We ran DFT (PBEsol) on In3AgLa2 (P3m1) and found that its elastic constant C33 is 75.34 GPa, its elastic constant C44 is 47.54 GPa, its Drude plasma energy (mean over directions) is 1.521 eV, its Drude plasma energy (in the basal plane) is 1.739 eV, its resistivity times mean free path, ρλ (mean over directions) is 92.21 10⁻¹⁶ Ω m² and its resistivity times mean free path, ρλ (in the basal plane) is 72.77 10⁻¹⁶ Ω m². We ran DFT (PBEsol) on Al4InN3As2 (I-4m2) and found that its elastic constant C33 is 137.8 GPa, its elastic constant C44 is 40.64 GPa, its Poisson's ratio (Hill average) is 0.340, its Vickers hardness (empirical estimate) is 6.537 GPa, its longitudinal speed of sound in a polycrystal is 6.266 km/s and its transverse speed of sound in a polycrystal is 3.082 km/s. We ran DFT (PBEsol) on La5C (R-3m) and found that its elastic constant C33 is 53.63 GPa, its elastic constant C44 is 6.71 GPa, its Poisson's ratio (Hill average) is 0.299, its longitudinal speed of sound in a polycrystal is 2.801 km/s, its transverse speed of sound in a polycrystal is 1.499 km/s and its elastic Debye temperature is 159.7 K. We ran rVV10 on ZrWTa2Se8 (P3m1) and found that its elastic constant C33 is 51.74 GPa, its elastic constant C44 is 6.53 GPa and its Poisson's ratio (Hill average) is 0.304. We ran HSE06 hybrid DFT on MgLaPt2P2 (P-3m1) and found that its elastic constant C33 is 128.9 GPa, its elastic constant C44 is 22.25 GPa, its Poisson's ratio (Hill average) is 0.371, its longitudinal speed of sound in a polycrystal is 4.165 km/s, its transverse speed of sound in a polycrystal is 1.887 km/s and its elastic Debye temperature is 238.9 K. We ran rVV10 on SnTi2S5Se (P3m1) and found that its elastic constant C33 is 41.21 GPa, its elastic constant C44 is 9.85 GPa and its Poisson's ratio (Hill average) is 0.256. When Al4CuTi (I4/mmm) is calculated with DFT (PBEsol), the elastic constant C33 is 188.3 GPa, the elastic constant C44 is 57.68 GPa, the Drude plasma energy (mean over directions) is 4.083 eV, the Drude plasma energy (in the basal plane) is 3.652 eV, the Drude plasma energy (along c) is 4.832 eV and the resistivity times mean free path, ρλ (mean over directions) is 10.97 10⁻¹⁶ Ω m². We ran DFT (PBEsol) on AuCu2AsSe4 (I-42m) and found that its elastic constant C33 is 81.75 GPa, its elastic constant C44 is 26.44 GPa, its highest zone-centre vibration of the computed cell is 224.1 cm⁻¹, its Poisson's ratio (Hill average) is 0.372, its longitudinal speed of sound in a polycrystal is 3.804 km/s and its transverse speed of sound in a polycrystal is 1.717 km/s.